tetragonal V₂MoN in P4/nmm | DFT-HSE06 | volume: 11 Å³/atom
tetragonal PbPt₅P in P4/mmm, +1.2% isotropic strain within the (110) plane | DFT-HSE06 | volume: 17 Å³/atom
BaPbTa2O6 in P4/mmm, -1% biaxial strain in the (001) plane | DFT-r2SCAN | strain component in the direction normal to (001): 0.636 %
orthorhombic CTe₂ (carbon ditelluride) in Pbcn, at p = 1.5 GPa | GLLB-SC | direction-averaged hole mass mh (harmonic mean): 0.239 m_0